[r2SCAN+rVV10] α-cristobalite SiO2(101) with 4.9 single silanols per nm², band of the antisymmetric Si-O stretch of O bonded to two Si (mixed with the rock of CH3 bonded to N; one mode per cell) at the reacting site after the step O-H* + SiMe2(NMe2)2 → O-SiMe(NMe2)2* + CH4, 1.6 nm² cell (remark: the product may have lower forms): average length of the stretching bonds = 1.617 angstrom, bond-projected interatomic force constant in Cartesian coordinates = 26.4 eV/Å², relative contribution of the named vibration to the band = 60 %
[rev-vdW-DF2] clean Si(001)-(2×1) surface, band of the As-H stretch of AsH2 bonded to Si (2 modes per cell) at the reacting site after the step AsH3(g) → AsH2* + H* (at the two atoms of one dimer (bare Si and bare Si)), simulation cell of 2.4 nm² (remark: the product may have lower forms): average length of the stretching bonds = 1.542 angstrom